Simulation summary

| Compound | Symmetry | System | Method | Broken-bond density [per nm²] | Elastic stiffness C′_33 (x′_3 along the plane normal) [GPa] |
|---|---|---|---|---|---|
| NbSi2 | P6222 | cleavage on the (0001) plane, C40 structure, cut between atomic planes 2.19 Å apart, with Nb and Si outermost on both sides | r2SCAN | 30.1 | 458 |